First-principles data

formula; case; method; remark; result
T-phase (P42/nmc) ZrO2 (110) film with 6 layers of metal ions and vacuum on both sides; indexed on a 3.6 × 3.6 × 5.2 Å cell, with 2 × (O replaced by 2 F) on each face per 26 Å² cell; r2SCAN on r2SCAN+rVV10 geometries; "not checked against measurements; it may have no barrier to the lower form; only metastable"; "surface formation energy (mean of both faces, relative to the crystal and free HF and H2O at 0 K) -1.47 J/m²; energy with respect to the bulk monoclinic (P21/c) phase and isolated HF and H2O molecules at 0 K -324.9 meV per cation; energy of the exchange reaction between the bare film and HF, evolving H2O, per O replaced by 2 F (negative if exothermic) -2.761 eV; absolute vacuum-level difference between the two surfaces 0.12 eV"
free-standing HfO2 slab (parent phase: monoclinic P21/c, orientation: (-111), cation layers: 2); in-plane lattice relaxed, with areas as cut, bare; HSE06 on r2SCAN+rVV10 geometries; not checked against measurements; "surface formation energy (mean of both faces) 1.02 J/m²; energy difference E − Em (m: bulk monoclinic P21/c phase) 696.2 meV per cation; absolute vacuum-level difference between the two surfaces 0.00 eV"
a free-standing (110) film of 8 cation layers cut from monoclinic (P21/c) Hf0.5Zr0.5O2; Hf and Zr in alternate planes, with 2 × (O replaced by 2 F) on each face per 38 Å² cell; PBEsol on r2SCAN+rVV10 geometries; not checked against measurements; "surface formation energy (mean of both faces, relative to the crystal and free HF and H2O at 0 K) -0.31 J/m²; energy with respect to the bulk monoclinic (P21/c) phase and isolated HF and H2O molecules at 0 K -92.1 meV per cation; energy of the parent bulk crystal relative to the bulk monoclinic (P21/c) phase 0.1 meV per cation; energy of the exchange reaction between the bare film and HF, evolving H2O, per O replaced by 2 F (negative if exothermic) -2.098 eV; absolute vacuum-level difference between the two surfaces 0.06 eV"